Computed values

CuNbO₃F [No. 2]
functional: r²SCAN
dE_g/dP: -5.8 meV/GPa
computed ∂Eg/∂(ln V): 0.40 eV
computed direct band gap deformation potential ∂Eg,dir/∂ln V: 0.40 eV
logarithmic volume derivative of the magnetic moment: 0.03
bulk modulus: 68.2 GPa

SrCuPS4 [I-4]
functional: r2SCAN+rVV10
dE_g/dP: -71.3 meV/GPa
computed ∂Eg/∂(ln V): 2.34 eV
computed direct band gap deformation potential ∂Eg,dir/∂ln V: 2.32 eV
bulk modulus: 32.9 GPa

C₅H₄N₂O₅Pb [No. 14]
functional: r2SCAN+rVV10
dE_g/dP: -69.5 meV/GPa
computed ∂Eg/∂(ln V): 1.43 eV
computed direct band gap deformation potential ∂Eg,dir/∂ln V: 1.54 eV
bulk modulus: 20.5 GPa

Sc₂Se₂S [No. 12]
functional: r²SCAN
dE_g/dP: -65.3 meV/GPa
computed ∂Eg/∂(ln V): 3.58 eV
computed direct band gap deformation potential ∂Eg,dir/∂ln V: 1.90 eV
bulk modulus: 54.9 GPa

Ga₇AlP₈ [No. 216]
functional: r²SCAN
dE_g/dP: -17.8 meV/GPa
computed ∂Eg/∂(ln V): 1.56 eV
bulk modulus: 88.0 GPa

C2H9Cl2NNiO4 [P21]
functional: r2SCAN+U+rVV10
dE_g/dP: 7.8 meV/GPa
computed ∂Eg/∂(ln V): -0.24 eV
computed direct band gap deformation potential ∂Eg,dir/∂ln V: -1.42 eV
logarithmic volume derivative of the magnetic moment: -0.02
bulk modulus: 30.6 GPa

Y2Se2S [Cmcm]
functional: r²SCAN
dE_g/dP: -40.2 meV/GPa
computed ∂Eg/∂(ln V): 2.99 eV
computed direct band gap deformation potential ∂Eg,dir/∂ln V: 2.32 eV
bulk modulus: 74.3 GPa

rock salt LuN
functional: r²SCAN
dE_g/dP: -21.2 meV/GPa
computed ∂Eg/∂(ln V): 3.95 eV
computed direct band gap deformation potential ∂Eg,dir/∂ln V: 4.17 eV
bulk modulus: 186 GPa

MgIn₂S₄ [No. 2]
functional: r2SCAN+rVV10
dE_g/dP: 46.3 meV/GPa
computed ∂Eg/∂(ln V): -1.78 eV
bulk modulus: 38.3 GPa

C₃₄H₁₈O₂₀Sr₅ [No. 2]
functional: r2SCAN+rVV10
dE_g/dP: -43.0 meV/GPa
computed ∂Eg/∂(ln V): 0.99 eV
computed direct band gap deformation potential ∂Eg,dir/∂ln V: 1.09 eV
bulk modulus: 22.9 GPa

BaAg₂SnTeSe₃ [No. 1]
functional: r2SCAN+rVV10
dE_g/dP: -89.1 meV/GPa
computed ∂Eg/∂(ln V): 2.64 eV
computed direct band gap deformation potential ∂Eg,dir/∂ln V: 2.64 eV
bulk modulus: 29.6 GPa

CrV(PO₄)₂ [No. 1]
functional: r2SCAN+U
dE_g/dP: 35.0 meV/GPa
computed ∂Eg/∂(ln V): -5.63 eV
computed direct band gap deformation potential ∂Eg,dir/∂ln V: -5.78 eV
logarithmic volume derivative of the magnetic moment: 0.27
bulk modulus: 161 GPa

Ca₂PBr [No. 166]
functional: r2SCAN+rVV10
dE_g/dP: -78.9 meV/GPa
computed ∂Eg/∂(ln V): 3.12 eV
computed direct band gap deformation potential ∂Eg,dir/∂ln V: 2.73 eV
bulk modulus: 39.5 GPa

C12H8CoN10 [C2/m]
functional: r2SCAN+rVV10
dE_g/dP: -55.9 meV/GPa
computed ∂Eg/∂(ln V): 1.01 eV
bulk modulus: 18.1 GPa

Li₅NbO₅ [No. 15]
functional: r²SCAN
dE_g/dP: 15.2 meV/GPa
computed ∂Eg/∂(ln V): -1.24 eV
computed direct band gap deformation potential ∂Eg,dir/∂ln V: -1.11 eV
bulk modulus: 81.4 GPa

CaHf(PO4)2 [C2/m]
functional: r²SCAN
dE_g/dP: 1.9 meV/GPa
computed ∂Eg/∂(ln V): -0.12 eV
computed direct band gap deformation potential ∂Eg,dir/∂ln V: -0.18 eV
bulk modulus: 63.1 GPa